DFT results

Q: What does Meep, on r2SCAN+rVV10 with the gap of HSE06 give for Pb2YAgTe4 (space group Cmmm, orthorhombic)?
A: The polarization extinction ratio (PER) of the wire grid at 365 nm is 33.1 dB and the TM transmittance of the wire-grid polarizer at 365 nm is 66 %.

Task: estimate the Meep, on r2SCAN with the gap of HSE06 result for TaNb2VIr4Ge4 (space group I-42m, tetragonal).
Answer: polarization extinction ratio (PER) of the wire grid at 365 nm 57.2 dB and TM transmittance of the wire-grid polarizer at 365 nm 59 %